Calculated properties

Calculations on the reaction chain-C6* → 2 CCC* on Mo(321) (chain-C6: a chain of bare carbon atoms) with rev-vdW-DF2 (remark: not checked against measurements) yield a ΔE_rxn (species adsorbed separately) of -0.46 eV. Calculations on the reaction O-H* + Ru(acac)2(CO)2 → O-Ru(acac)(CO)2* + Hacac (Ru(acac)2(CO)2 = bis(acetylacetonato)dicarbonylruthenium) on OH-terminated a-MoO3 (4.1 OH/nm²) as a model for molybdenum native oxide (simulation cell cross-section 1.46 nm²) with rev-vdW-DF2//r2SCAN+rVV10 (remark: not checked against measurements; one patch of a glass that a learned potential made) yield an overall energy change of reaction from isolated reactants to isolated products of -0.52 eV. Calculations on the surface reaction CH2CCH_ads → CHCCH_ads + H_ads on CoSi2(110), Co/Si termination with optB88-vdW//rev-vdW-DF2 (remark: not checked against measurements) yield a ΔE_rxn (species adsorbed separately) of 0.70 eV. Calculations on the decomposition of surface-bound CH3C(C)CHC(CH3)CH2O to surface-bound CH3C(C)CHC(CH3)CHO and hydrogen adatom on Ru(10-11) with optB88-vdW//rev-vdW-DF2 (remark: not checked against measurements) yield a ΔE_rxn (species adsorbed separately) of -0.67 eV.